Computed values

| formula | space group | method | result | measured |
|---|---|---|---|---|
| I-Cu2WS4 | I-42m | DD-r2SCANH with spin-orbit coupling | DD-r2SCANH minimum direct gap minus fundamental gap 0.33 eV | - |
| AlTa3N6 | C2/m | r2SCAN+rVV10 | total magnetic moment per atom 0.00 Bohr magnetons per atom | - |
| BaW2O7 | No. 139 | r²SCAN | theoretical direct band gap 0.67 eV | - |
| Zr3O | R-3 | r²SCAN | density ρ 6.67 g/cm³; energy relative to competing phases 23 meV atom⁻¹; cohesive energy 6.48 eV atom⁻¹; Fermi-level density of states 0.30 per eV per atom | - |
| Co2Sb2O5 | No. 58 | r2SCAN+U+rVV10 | theoretical direct band gap 2.78 eV | - |
| AcCoO3 | Ibam | r2SCAN+U | density ρ 8.94 g/cm³ | - |
| zinc blende MnSb | - | r²SCAN | ΔHf 0.09 eV atom⁻¹ | MnSb (hexagonal, P63/mmc): formation enthalpy -0.141 eV/atom (298 K) |
| Ag6Au2Te3S | No. 5 | r2SCAN+rVV10 | ΔHf -0.08 eV atom⁻¹ | - |
| IrZnGa2 | No. 136 | r²SCAN | density ρ 9.39 g/cm³; energy relative to competing phases -40 meV atom⁻¹; cohesive energy 3.99 eV atom⁻¹; Fermi-level density of states 0.06 per eV per atom | - |
| Ta3BC2 | No. 59 | r²SCAN | average volume per atom 11.2 A^3/atom | - |
| InVO4 | Cmcm | r2SCAN+rVV10 | total magnetic moment per atom 0.00 Bohr magnetons per atom | - |
| CaCoCrWSe6 | No. 163 | r²SCAN | ΔHf -0.75 eV atom⁻¹ | - |